Simulation summary

Q: What does r2SCAN give for a Ga atom (neighbours O at 1.83, 1.85 and 1.85 Å; H at 1.68 Å; nearest metal In at 3.04 Å; 1.68 Å from the defect) at an O vacancy holding one H (charge +1; as H on metal; the missing O was bonded to 1 In, 1 Ga and 2 Zn; nearest metals Ga at 1.8 Å, Zn at 2.0 Å, Zn at 2.4 Å, In at 2.6 Å and Zn at 3.5 Å) in a-In–Ga–Zn–O with cation ratio In:Ga:Zn = 2:1:3 (remark: not checked against measurements; a learned potential made the glass; without the cell's charged background, about 0.2 eV higher per unit of positive charge; with the core hole its sign may differ)?
A: The initial-state Ga 1s binding-energy shift (relative to its element's mean in the defect-free film) is 0.52 eV and the initial-state Ga 1s binding-energy shift (relative to the same atom without the defect) is 0.44 eV.

Task: estimate the r2SCAN result for a Ga atom (bonded to 4 O; 3.15 Å from the defect) at an O vacancy holding one H (charge -1; as H on metal; the missing O was bonded to 3 In; nearest metals In at 2.0 Å, In at 2.2 Å, In at 2.3 Å, Ga at 3.2 Å and Zn at 3.6 Å) in a-InGaZnO4 at a low density of 4.75 g/cm³ (remark: not checked against measurements; a learned potential made the glass; it may ionize in a larger cell; metals trap two of the electrons, and in HSE06 such forms are almost never as stable as charge +1; without the cell's charged background, about 0.2 eV higher per unit of positive charge; with the core hole its sign may differ).
Answer: initial-state Ga 1s binding-energy shift (relative to its element's mean in the defect-free film) -0.22 eV and initial-state Ga 1s binding-energy shift (relative to the same atom without the defect) -0.09 eV

Q: What does r2SCAN give for a Ga atom (bonded to 4 O; 2.89 Å from the defect) at an O vacancy holding one H (charge -1; as H on metal; the missing O was bonded to 3 In and 1 Ga; nearest metals Ga at 2.3 Å, In at 2.3 Å, In at 2.4 Å, In at 2.5 Å and Zn at 3.1 Å) in a-In–Ga–Zn–O with cation ratio In:Ga:Zn = 1:2:1 (remark: not checked against measurements; a learned potential made the glass; it may ionize in a larger cell; metals trap two of the electrons, and in HSE06 such forms are almost never as stable as charge +1; includes a lasting rearrangement of the glass; without the cell's charged background, about 0.2 eV higher per unit of positive charge; with the core hole its sign may differ)?
A: The initial-state Ga 1s binding-energy shift (relative to its element's mean in the defect-free film) is -0.17 eV and the initial-state Ga 1s binding-energy shift (relative to the same atom without the defect) is -0.08 eV.

Q: What does r2SCAN give for a Ga atom (bonded to 5 O; 2.57 Å from the defect) at interstitial H (charge +1; as a hydroxyl; nearest metals Ga at 2.5 Å, Ga at 2.6 Å, Ga at 2.6 Å, In at 2.8 Å and In at 2.9 Å) in non-crystalline In-Ga oxide of metal composition In:Ga = 2:1 (remark: not checked against measurements; a learned potential made the glass; without the cell's charged background, about 0.2 eV higher per unit of positive charge; with the core hole its sign may differ)?
A: The initial-state Ga 1s binding-energy shift (relative to its element's mean in the defect-free film) is 0.13 eV and the initial-state Ga 1s binding-energy shift (relative to the same atom without the defect) is -0.13 eV.